Computed values

LiCrBr4 (space group P2/m)
functional: r2SCAN+rVV10
lattice constant a: 6.066 Å
lattice constant b: 3.693 Å
lattice constant c: 6.513 Å
density: 4.308 g/cm³
mean distance to the nearest neighbour: 2.534 Å
β of the conventional cell: 90.02 °

WMoS2Se2, Cl substituting for S (next to 2 Mo and 1 W) in a sheet, 1 in 12
functional: r²SCAN
lattice constant a: 3.262 Å
lattice constant b: 5.650 Å
height between the outermost atoms: 3.294 Å
mean distance from the doped site to its 3 nearest neighbours: 2.512 Å
change in area per atom: 0.757 %

K2PdF3Cl (space group Amm2), substitutional silver on the palladium site (Ag_Pd), 1 out of 4
functional: HSE
lattice constant a: 3.635 Å
lattice constant b: 9.821 Å
lattice constant c: 8.207 Å
mean distance from the doped site to its 4 nearest neighbours: 2.149 Å
change in volume per atom: 0.716 %

Nb4N5 (space group I4/m), substitutional sodium on the niobium site (Na_Nb), 1 out of 16
functional: r²SCAN
lattice constant a: 6.910 Å
lattice constant c: 4.279 Å
mean distance from the doped site to its 6 nearest neighbours: 2.259 Å
change in volume per atom: 0.856 %